Task: estimate the DFT-HSE06 result for Cu_{i}–Zn_{Si} in silicon-I (charge +1, spin 1, about C3v symmetry, nucleus: Si with 4 Si at 2.35 to 2.37 Å, 2.35 Å from the atom with the most spin, mean of 6 alike) (remark: the ground state is unsure; probably depends on the cell's size; the isotropic part lacks core polarization).
Answer: ²⁹Si isotropic hf coupling (Axx + Ayy + Azz)/3 -0.10 MHz and silicon-29 dipolar hyperfine coupling constant (A∥ − A_iso)/2 -1.87 MHz